Task: estimate the HSE06 on r2SCAN+rVV10 geometries result for Er_Al at the 180° (11-20) domain wall in wurtzite AlN (inversion boundary with armchair structure, defects carrying charge 0, one in each 107 Å² of the wall plane) (remark: not checked against measurements).
Answer: binding energy to the wall (positive if they attract) 0.030 eV and size of its energy difference between the two domains 0.000 eV